Computed values

Crystal, Space group, Case, Method, Remark, Result
B2 TiRu, Pm-3m, "neutral Ru-on-Ti antisite, 32-atom cell", PBE, -, mean outward relaxation of the nearest neighbours around the defect 0.036 angstrom; maximum atomic displacement in the host lattice 0.064 angstrom
ordered Si0.5Sn0.5(11-20), No. 186, "8.5 Å film, hydrogen-capped", LDA, -, calculated E_g 1.40 eV
Mn2IrAu, P4/mmm, "(110) surface, 4.0 Å film", PBEsol, not the ground state, nearest-neighbor distance averaged over all atoms 2.645 angstrom; slab thickness between the outermost nuclei 2.203 angstrom; shortest nearest-neighbor distance 2.592 angstrom
Tl2AlInSe4(100), No. 121, 12.0 Å film, r2SCAN, -, electron affinity 4.86 eV